Simulation summary

| Compound | Symmetry | System | Functional | Remark | Result |
|---|---|---|---|---|---|
| aqueous cleavage of the Si-Sb bond of SiF3-SbH2 (a cluster model of antimony-doped silicon) by F⁻ | - | 3 further explicit waters, etchant at 1 mol/L, associative path | ωB97M-V/SMD//B3LYP-D4 | this method missed its lab check | ΔG‡ of TS4 (H transfer) measured from the separated reactants at 25 °C -4.8 kJ mol⁻¹; G(product complex) − G(separated reactants) at 25 °C -103.2 kJ mol⁻¹ |
| HfF₄(100) | - | ligand transfer F* + Ga(CH3)3 → CH3* + GaF(CH3)2, which hands CH3 to a top Hf atom (originally bonded to 6 F), 1.52 nm² cell | HSE06-D3(BJ)//r2SCAN+rVV10 | r2SCAN+rVV10 missed its lab check on barriers; a lower path may exist | ΔE‡ relative to the adsorbed state 0.12 eV; TS energy relative to separated reactants -0.82 eV; barrier for the reverse step, starting from the adsorbed products 0.19 eV |
| amorphous ternary oxide containing indium and zinc in a mole ratio of 1 to 3 | - | Zn atom (bonded to 4 O; 2.47 Å from the defect) at interstitial H (charge +1; as a hydroxyl; nearest metals Zn at 2.4 Å, Zn at 2.5 Å, Zn at 2.7 Å, In at 2.8 Å and Zn at 3.0 Å) | HSE06 on r2SCAN geometries | such values missed their lab check; a learned potential made the glass | ⁶⁷Zn quadrupolar coupling constant C_Q 19.0 MHz |
| the reaction CH3CH2OH* → CH3CHOH* + H* on Ru(0001) precovered with 2.9 CH2CHCH2 per nm² | - | 1.02 nm² cell | r2SCAN+rVV10//rev-vdW-DF2 | the same calculation in rev-vdW-DF2 missed its lab check on clean surfaces' barriers; any barrier to entering the layer is left out | saddle-point energy with respect to the gaseous reactant 0.06 eV |
| zircon-type hafnium(IV) silicate | - | titanium replacing hafnium (Ti_Hf), charge +1, spin 1/2, about C1 symmetry, nucleus: O with 1 Si at 1.61 Å and 2 Hf at 2.11 to 2.26 Å, 2.62 Å from the atom with the most spin | PBEsol on HSE06 geometries | - | ¹⁷O Fermi contact term -1.34 MHz; electron–nuclear dipolar coupling constant T for ¹⁷O (A∥ = A_iso + 2T) -8.75 MHz; electric quadrupole interaction constant eQV_zz/h of O-17 -1.97 MHz; Voronoi spin population of the atom 0.054 electrons |
| amorphous ternary oxide containing indium and zinc in a mole ratio of 5 to 1 | - | O atom (bonded to 4 In; 3.88 Å from the defect) at interstitial H (charge +1; as a hydroxyl; nearest metals Zn at 2.4 Å, In at 2.6 Å, Zn at 2.7 Å, In at 2.7 Å and In at 2.8 Å) | r2SCAN | such values missed their lab check; a learned potential made the glass | ¹⁷O quadrupolar coupling constant C_Q 2.56 MHz; EFG tensor asymmetry 0.57 |
| SiH₂Cl on Si-terminated TaSi₂(10-12) with 6.5 I atoms per nm² preadsorbed | - | 1.53 nm² cell | rev-vdW-DF2 | this method missed its lab check on clean surfaces; an adsorbed state may be short-lived; the search may have missed a lower arrangement of the layer | E_f [SiH₄(g)/HCl(g)/H₂(g) reference] -0.15 eV; shift in adsorption energy vs. the clean surface (positive if weaker) 1.62 eV |
| zinc-blende GaAs | F-43m | O on As's site next to interstitial H, charge +1, spin 1/2, about Cs symmetry, nucleus: Ga with 1 H at 2.26 Å and 3 As at 2.43 to 2.45 Å, with the most spin | PBEsol on HSE06 geometries | this charge is never the stable one; the isotropic part lacks core polarization | A_iso(⁶⁹Ga) 656 MHz; ⁶⁹Ga anisotropic hyperfine parameter b (A∥ = a + 2b) 79.5 MHz |
| (110) surface of silicon with one F atop every top-layer Si atom | - | etch step (*Si)SiF3 + Br(g) → *Si• + SiBrF3(g) (Br• breaking the last Si-Si back bond; once the site has reacted with 2 F2), 1.25 nm² cell | transition-state theory on HSE06-D3(BJ)//r2SCAN+rVV10 with a ωB97M-V cluster correction | r2SCAN+rVV10 missed its lab check on barriers; a lower path may exist; semilocal DFT tends to lower or remove radicals' barriers; without the halogen atom's spin-orbit coupling | log10 of the reaction rate per free site (s⁻¹) from the gas at 1 Torr and 25 °C -5.8; log10 of the reaction rate per free site (s⁻¹) from the gas at 1 Torr and 250 °C -1.5; log10 of the reaction rate per free site (s⁻¹) from the gas at 1 Torr and 600 °C 0.8 |
| amorphous phase of In-Ga-Zn-O with 3:1:1 cation stoichiometry | - | O atom (bonded to 2 In, 1 Ga and 1 Zn; 2.73 Å from the defect) at an O vacancy with one H 3.6 Å away (charge -1; as H on metal; the missing O was bonded to 2 In and 1 Zn; the metals nearest to the vacant site are In at 1.6 Å, In at 2.1 Å, In at 2.2 Å, Zn at 2.6 Å and Zn at 3.1 Å) | LAK on r2SCAN geometries | such values missed their lab check; a learned potential made the glass; it may ionize in a larger cell; metals trap two of the electrons, and in HSE06 such forms are almost never as stable as charge +1 | ¹⁷O quadrupolar coupling constant C_Q -1.98 MHz |
| aluminium antimonide | F-43m | strontium replacing aluminum (Sr_Al) | HSE06 | - | closest strontium–antimony distance, charge state +1 3.14 Å; off-center displacement of Sr (charge state +1) 1.34 Å; closest strontium–antimony distance, charge state 0 3.05 Å; off-center displacement of Sr (charge state 0) 1.18 Å; closest strontium–antimony distance, charge state -1 3.04 Å; off-center displacement of Sr (charge state -1) 1.08 Å |
| osmium | P6₃/mmc | substitutional rhodium atom (Rh_Os) | r2SCAN | - | Bader charge on Rh -0.13 e; Rh site moment, m(Rh) 0 Bohr magnetons; V_rel -0.4 Å3; d_min(Rh-Os) 2.68 Å |